Calculated properties

At the PET-MAD-S 1.6 (machine-learned potential) level, AlGa<sub>3</sub>AsSb<sub>2</sub>P (space group #6) shows a polycrystalline longitudinal elastic wave velocity v<sub>l</sub> of 4.736 km/s, a polycrystalline transverse sound velocity of 2.759 km/s and a Debye temperature from elastic constants of 311.6 K.